{"compound": "polar o-ZrO2 co-doped on the cation sublattice with Y (6.25%) and Nb (6.25%)", "system": "(001) film at +2% biaxial strain, one quasi-random Zr28Y2Nb2O64 cell, single domain, axis 1 the long one and 3 along the polarization as counted from fluorite", "method": "DFT-PBEsol", "remark": "not checked against measurements", "elastic constant C11 [GPa]": 221, "elastic constant C22 [GPa]": 334, "elastic constant C33 [GPa]": 323, "elastic constant C23 [GPa]": 101, "elastic constant C13 [GPa]": 63, "elastic constant C12 [GPa]": 63}
{"compound": "wurtzite Zn0.67Mg0.33O with Se on 2.08% of the anion sites", "system": "stress-free, one quasi-random Zn32Mg16O47Se cell, single domain", "method": "DFT (LDA)", "remark": "not checked against measurements", "elastic constant C11 [GPa]": 209, "elastic constant C12 [GPa]": 125, "elastic constant C13 [GPa]": 111, "elastic constant C33 [GPa]": 200, "elastic constant C44 [GPa]": 42}
{"compound": "lanthanum-doped Hf0.5Zr0.5O2 in the polar Pca2_1 phase, La on 12.5% of cation sites with compensating V_O on 3.12% of O sites", "system": "(111) film at +2% biaxial strain, one quasi-random Hf14Zr14La4O62 cell, single domain, axis 1 the long one and 3 along the polarization as counted from fluorite", "method": "DFT-PBEsol", "remark": "not checked against measurements; the polar phase is strongly distorted", "elastic constant C11 [GPa]": 237, "elastic constant C22 [GPa]": 312, "elastic constant C33 [GPa]": 327, "elastic constant C23 [GPa]": 106, "elastic constant C13 [GPa]": 84, "elastic constant C12 [GPa]": 81}
{"compound": "polar o-phase of ZrO2 (Pca2₁)", "system": "(011) film at -1% biaxial strain, single domain, axis 1 the long one and 3 along the polarization as counted from fluorite", "method": "r²SCAN+rVV10", "remark": "not checked against measurements", "elastic constant C11 [GPa]": 411, "elastic constant C22 [GPa]": 404, "elastic constant C33 [GPa]": 381, "elastic constant C23 [GPa]": 133, "elastic constant C13 [GPa]": 125, "elastic constant C12 [GPa]": 166}
{"compound": "scandium-doped Hf0.5Zr0.5O2 in the polar Pca2_1 phase, Sc on 6.25% of cation sites with compensating V_O on 1.56% of O sites", "system": "(001) film at -1% biaxial strain, one quasi-random Hf15Zr15Sc2O63 cell, single domain, axis 1 the long one and 3 along the polarization as counted from fluorite", "method": "DFT-PBEsol", "remark": "not checked against measurements", "elastic constant C11 [GPa]": 399, "elastic constant C22 [GPa]": 384, "elastic constant C33 [GPa]": 393, "elastic constant C23 [GPa]": 138, "elastic constant C13 [GPa]": 128, "elastic constant C12 [GPa]": 172}
{"compound": "wurtzite GaN doped with 33.3% Sc on the cation sites", "system": "(0001) film at +2% biaxial strain, one quasi-random Ga32Sc16N48 cell, single domain", "method": "r²SCAN+rVV10", "remark": "not checked against measurements", "elastic constant C11 [GPa]": 270, "elastic constant C12 [GPa]": 129, "elastic constant C13 [GPa]": 118, "elastic constant C33 [GPa]": 189, "elastic constant C44 [GPa]": 88}
{"compound": "wurtzite AlN co-doped with Mg (12.5% of cation sites) and Sn (12.5% of cation sites)", "system": "stress-free, one quasi-random Al36Mg6Sn6N48 cell, single domain", "method": "hybrid DFT (HSE06)", "remark": "not checked against measurements", "elastic constant C11 [GPa]": 349, "elastic constant C12 [GPa]": 130, "elastic constant C13 [GPa]": 104, "elastic constant C33 [GPa]": 317, "elastic constant C44 [GPa]": 104}
{"compound": "polar orthorhombic (Pca21) ZrO2 with Ti on 3.12% of the cation sites", "system": "stress-free, one quasi-random Zr31TiO64 cell, single domain, axis 1 the long one and 3 along the polarization as counted from fluorite", "method": "DFT (r2SCAN)", "remark": "not checked against measurements", "elastic constant C11 [GPa]": 317, "elastic constant C22 [GPa]": 375, "elastic constant C33 [GPa]": 372, "elastic constant C23 [GPa]": 116, "elastic constant C13 [GPa]": 84, "elastic constant C12 [GPa]": 114}
{"compound": "wurtzite GaN doped with 16.7% B on the cation sites", "system": "(0001) film at 0% biaxial strain, one quasi-random Ga40B8N48 cell, single domain", "method": "r²SCAN+rVV10", "remark": "not checked against measurements", "elastic constant C11 [GPa]": 406, "elastic constant C12 [GPa]": 144, "elastic constant C13 [GPa]": 102, "elastic constant C33 [GPa]": 396, "elastic constant C44 [GPa]": 109}
{"compound": "magnesium-doped ZrO2 in the polar Pca2_1 phase, Mg on 3.12% of cation sites with compensating V_O on 1.56% of O sites", "system": "(111) film at +1% biaxial strain, one quasi-random Zr31MgO63 cell, single domain, axis 1 the long one and 3 along the polarization as counted from fluorite", "method": "DFT (r2SCAN)", "remark": "not checked against measurements", "elastic constant C11 [GPa]": 291, "elastic constant C22 [GPa]": 364, "elastic constant C33 [GPa]": 370, "elastic constant C23 [GPa]": 116, "elastic constant C13 [GPa]": 81, "elastic constant C12 [GPa]": 105}
{"compound": "manganese-doped Hf0.5Zr0.5O2 in the polar Pca2_1 phase, Mn on 6.25% of cation sites with compensating V_O on 3.12% of O sites", "system": "stress-free, one quasi-random Hf15Zr15Mn2O62 cell, single domain, axis 1 the long one and 3 along the polarization as counted from fluorite", "method": "r²SCAN+rVV10", "remark": "not checked against measurements", "elastic constant C11 [GPa]": 358, "elastic constant C22 [GPa]": 370, "elastic constant C33 [GPa]": 378, "elastic constant C23 [GPa]": 127, "elastic constant C13 [GPa]": 114, "elastic constant C12 [GPa]": 142}
{"compound": "gadolinium-doped ZrO2 in the polar Pca2_1 phase, Gd on 6.25% of cation sites with compensating V_O on 1.56% of O sites", "system": "(001) film at -3% biaxial strain, one quasi-random Zr30Gd2O63 cell, single domain, axis 1 the long one and 3 along the polarization as counted from fluorite", "method": "DFT-PBEsol", "remark": "not checked against measurements", "elastic constant C11 [GPa]": 393, "elastic constant C22 [GPa]": 383, "elastic constant C33 [GPa]": 423, "elastic constant C23 [GPa]": 165, "elastic constant C13 [GPa]": 135, "elastic constant C12 [GPa]": 212}
{"compound": "polar o-HfO2 co-doped on the cation sublattice with La (6.25%) and Ta (6.25%)", "system": "(001) film at 0% biaxial strain, one quasi-random Hf28La2Ta2O64 cell, single domain, axis 1 the long one and 3 along the polarization as counted from fluorite", "method": "DFT (r2SCAN)", "remark": "not checked against measurements", "elastic constant C11 [GPa]": 342, "elastic constant C22 [GPa]": 397, "elastic constant C33 [GPa]": 385, "elastic constant C23 [GPa]": 133, "elastic constant C13 [GPa]": 103, "elastic constant C12 [GPa]": 135}
{"compound": "wurtzite AlN co-doped with B (4.17% of cation sites) and Lu (4.17% of cation sites)", "system": "stress-free, one quasi-random Al44B2Lu2N48 cell, single domain", "method": "DFT (LDA)", "remark": "not checked against measurements", "elastic constant C11 [GPa]": 380, "elastic constant C12 [GPa]": 145, "elastic constant C13 [GPa]": 121, "elastic constant C33 [GPa]": 357, "elastic constant C44 [GPa]": 111}
{"compound": "scandium-doped HfO2 in the polar Pca2_1 phase, Sc on 12.5% of cation sites with compensating V_O on 3.12% of O sites", "system": "(111) film at +2% biaxial strain, one quasi-random Hf28Sc4O62 cell, single domain, axis 1 the long one and 3 along the polarization as counted from fluorite", "method": "DFT-PBEsol", "remark": "not checked against measurements", "elastic constant C11 [GPa]": 312, "elastic constant C22 [GPa]": 354, "elastic constant C33 [GPa]": 353, "elastic constant C23 [GPa]": 108, "elastic constant C13 [GPa]": 81, "elastic constant C12 [GPa]": 116}
{"compound": "wurtzite AlN with In on 16.7% of the cation sites", "system": "(0001) film at +1% biaxial strain, one quasi-random Al40In8N48 cell, single domain", "method": "DFT (LDA)", "remark": "not checked against measurements", "elastic constant C11 [GPa]": 342, "elastic constant C12 [GPa]": 124, "elastic constant C13 [GPa]": 108, "elastic constant C33 [GPa]": 329, "elastic constant C44 [GPa]": 102}